Simulation summary

[PBEsol on HSE06 geometries] GaN, Zn_Ga–As_N complex, charge 0, spin 1/2, about Cs symmetry, nucleus: Ga with 4 N at 1.93 to 1.95 Å, 5.0 Å from the atom with the most spin, mean of 2 alike: quadrupole coupling eQVzz/h of ⁶⁹Ga = -4.95 MHz, net spin on the atom (in its Voronoi cell) = 0.004 electrons